Computed values

Within LDA, Cu2CrI6 in #146 is found to have an electronic density of states near the Fermi level (within about 0.2 eV) of 0.898 states/eV per atom, a spin polarisation near the Fermi level of 39.89 % and a largest single-site spin moment (m_max) of 2.848 μ_B.
Within PBEsol, B2 CoSi (uniaxial strain ∥ [001]: -0.8%) is found to have an electronic density of states near the Fermi level (within about 0.2 eV) of 0.884 states/eV per atom, an average band velocity magnitude at E_F of 2.479 10⁵ m/s, a spin polarisation near the Fermi level of -52.78 %, a largest single-site spin moment (m_max) of 0.471 μ_B, an E_strained − E_unstrained of -0.360 meV atom⁻¹ and a stress along the uniaxial loading direction (positive for tension) of 0.474 GPa.
CaLaAu2Pb2 in #164 was studied in HSE06, where its electronic density of states near the Fermi level (within about 0.2 eV) equals 0.326 states/eV per atom.
Within PBEsol, ZrGe2 in P6222 is found to have an electronic density of states near the Fermi level (within about 0.2 eV) of 0.419 states/eV per atom, a Voigt–Reuss–Hill shear modulus of 91.63 GPa, an aggregate Young's modulus Y (VRH) of 220.7 GPa, a C11 of 254.0 GPa, a C12 of 55.26 GPa and a C13 of 44.77 GPa.
Within r2SCAN+rVV10, Ti5Te4 in #87 (pressure: 1 GPa) (remark: doubtful: the average over energy may be far from the value at the Fermi level itself, and can even change the other way) is found to have an electronic density of states near the Fermi level (within about 0.2 eV) of 0.708 states/eV per atom.
YPd2Al3 in #191 was studied in MN12-L, where its electronic density of states near the Fermi level (within about 0.2 eV) equals 0.416 states/eV per atom.
Within optB86b-vdW, ZrTaSe2Te2 in #164 (pressure: 2 GPa) is found to have an electronic density of states near the Fermi level (within about 0.2 eV) of 0.487 states/eV per atom.
HfTa2AlC3 in #160 was studied in r2SCAN, where its electronic density of states near the Fermi level (within about 0.2 eV) equals 0.509 states/eV per atom.
Within r2SCAN, ZnY2Cu2 in #127 (remark: doubtful) is found to have an electronic density of states near the Fermi level (within about 0.2 eV) of 0.776 states/eV per atom.
PaRu2In in #225 ((001) biaxial strain, ε = +1.6%) was studied in r2SCAN (remark: doubtful: the average over energy may be far from the value at the Fermi level itself, and can even change the other way), where its electronic density of states near the Fermi level (within about 0.2 eV) equals 0.767 states/eV per atom and its average band velocity magnitude at E_F equals 1.653 10⁵ m/s.
Within HSE06, HfFe4Ag in #216 is found to have an electronic density of states near the Fermi level (within about 0.2 eV) of 0.454 states/eV per atom, a spin polarisation near the Fermi level of -0.92 %, a Voigt–Reuss–Hill shear modulus of 73.43 GPa, an aggregate Young's modulus Y (VRH) of 184.1 GPa, a C11 of 207.1 GPa and a C12 of 83.09 GPa.
LaAu2Li2 in I4/mmm (-0.8% biaxial strain in the (001) plane) was studied in PBEsol+D3(BJ), where its electronic density of states near the Fermi level (within about 0.2 eV) equals 0.455 states/eV per atom, its E_strained − E_unstrained equals 0.798 meV atom⁻¹ and its average in-plane stress (tensile positive) equals -0.791 GPa.